{"formula": "Ag2CuIn", "sg": "P3m1", "case": "shear strain of +4.5% between the [11-20] and [0001] directions", "xc": "r2SCAN", "density of states within about 0.2 eV of the Fermi energy [states/eV per atom]": 0.269, "average Fermi velocity [10⁵ m/s]": 10.68, "strain-induced change in total energy [meV atom⁻¹]": 3.227, "shear stress [GPa]": 1.340}
{"formula": "Pt3CoGeSi3", "sg": "Pm", "case": "at a pressure of 5 GPa", "xc": "PBEsol", "lattice parameter a [Å]": 5.394, "lattice parameter b [Å]": 3.515, "unit-cell edge length c [Å]": 5.878, "density [g cm⁻³]": 11.94, "mean NN distance [Å]": 2.354, "mean distance d_avg of the 10 nearest atoms from the Co site [Å]": 2.540}
{"formula": "PdNi6Cu2Sn3", "sg": "P-3m1", "case": "-1.5% biaxial strain in the (0001) plane", "xc": "PET-OMat-S (machine-learned potential)", "cell volume per atom [Å³/atom]": 13.3}
{"formula": "BaIn2V4O12", "sg": "I-4", "xc": "PBE+U", "lattice parameter a [Å]": 8.113, "unit-cell edge length c [Å]": 10.97}